Computed values

crystal & symmetry & system & theory & result \\
\hline
Si$_2$CGe & Cm, monoclinic & (0 1 0) surface plane, 8.3 Å film & DFT-HSE06 & calculated band gap 0.9 eV \\
WCs$_2$O$_2$F$_4$ & C2/m, monoclinic & substitutional nitrogen impurity at the oxygen site, 1 in 8 & r2SCANh & calculated widest gap near the Fermi level 2.326 eV; calculated gap between filled and empty levels 2.326 eV; net spin moment of the cell 1 μB; largest spin moment on one atom 0.682 μB \\